DFT results

Crystal  Space group  System  Theory  V/N [A^3/atom]
NbTiZr2C2Si2  Pmm2, No. 25  -0.8% biaxial strain parallel to (010)  r²SCAN  15.2
BiBaO2Br  I4mm, No. 107  -1% [110] uniaxial strain  GGA-PBEsol  22.1
orthorhombic MgSiN2  -  -2% [100] uniaxial strain  SevenNet-0 (machine-learned potential)  10.8
W6Ti  Fmmm, No. 69  -  EAM (force field)  16.1